{"compound": "scheelite-type rubidium perrhenate", "method": "DFT (PBEsol)", "lowest zone-center optical phonon frequency (negative if imaginary) [cm-1]": 42.07, "average electronic part of the relative permittivity": 2.681, "mean long-wavelength refractive index": 1.637, "birefringence Δn (ne − no)": 0.030}
{"compound": "HfPd2In", "space_group": "P4/mmm, tetragonal", "system": "-0.75% uniaxial strain along [100]", "method": "DFT (PBEsol)", "lowest zone-center optical phonon frequency (negative if imaginary) [cm-1]": 87.74}
{"compound": "H5AsCl2", "space_group": "Imm2, orthorhombic", "method": "PBEsol+D3", "lowest zone-center optical phonon frequency (negative if imaginary) [cm-1]": 26.07}
{"compound": "In3Ga3N2As4", "space_group": "P3m1, trigonal", "method": "PET-MAD-S 1.6 (machine-learned potential)", "lowest zone-center optical phonon frequency (negative if imaginary) [cm-1]": 32.29}
{"compound": "RhCo2Ir2Al5", "space_group": "P4/mmm, tetragonal", "method": "DFT (PBEsol)", "lowest zone-center optical phonon frequency (negative if imaginary) [cm-1]": 77.97}
{"compound": "C6H2Br2N2O", "space_group": "P2_12_12_1, orthorhombic", "system": "at 2 GPa", "method": "PET-OMat-S+D3(BJ) (machine-learned potential)", "lowest zone-center optical phonon frequency (negative if imaginary) [cm-1]": 16.33}
{"compound": "PbNbNO2", "space_group": "P4/mmm, tetragonal", "method": "CHGNet 0.3.0 (machine-learned potential)", "lowest zone-center optical phonon frequency (negative if imaginary) [cm-1]": -397.9}
{"compound": "V9Cr4", "space_group": "R-3m, rhombohedral", "method": "DFT (PBEsol)", "lowest zone-center optical phonon frequency (negative if imaginary) [cm-1]": 90.85}
{"compound": "Y4FeNi3", "space_group": "I4/mmm, tetragonal", "method": "SevenNet-l3i5 (machine-learned potential)", "lowest zone-center optical phonon frequency (negative if imaginary) [cm-1]": 33.20}
{"compound": "C8H32B6CrO2", "space_group": "P21/c", "method": "r2SCAN+rVV10", "remark": "not the ground state", "lowest zone-center optical phonon frequency (negative if imaginary) [cm-1]": 28.91}
{"compound": "Sr2RuPt3Si4", "space_group": "P-4m2, tetragonal", "method": "DFT (PBEsol)", "lowest zone-center optical phonon frequency (negative if imaginary) [cm-1]": 70.31}
{"compound": "Ni2GeS4", "space_group": "Fd-3m", "method": "DFT (PBEsol)", "lowest zone-center optical phonon frequency (negative if imaginary) [cm-1]": 87.17}
{"compound": "Nb2WIrO8", "space_group": "Imm2, orthorhombic", "method": "PET-OMat-S (machine-learned potential)", "lowest zone-center optical phonon frequency (negative if imaginary) [cm-1]": 118.4}
{"compound": "OsNi4", "space_group": "Immm", "method": "PET-OMat-S (machine-learned potential)", "lowest zone-center optical phonon frequency (negative if imaginary) [cm-1]": 97.82}
{"compound": "SrLiSb", "space_group": "P6_3/mmc, hexagonal", "method": "WC", "lowest zone-center optical phonon frequency (negative if imaginary) [cm-1]": 64.74}
{"compound": "Pt2CoNiGe2", "space_group": "P-4m2, tetragonal", "method": "MACE-MPA-0 (machine-learned potential)", "lowest zone-center optical phonon frequency (negative if imaginary) [cm-1]": 53.37}